Computed values

Within r2SCAN+rVV10, an m-Hf0.5Zr0.5O2 (111) slab in vacuum (P21/c, 5 cation layers) (Hf and Zr in alternate planes, bare) (remark: not checked against measurements) is found to have a surface stress along the cell's 7.29 Å edge (positive if tensile) of 4.60 N/m, a surface stress perpendicular to the cell's 7.29 Å edge (positive if tensile) of 1.90 N/m and a magnitude of the shear surface stress along the cell's 7.29 Å edge of 1.39 N/m.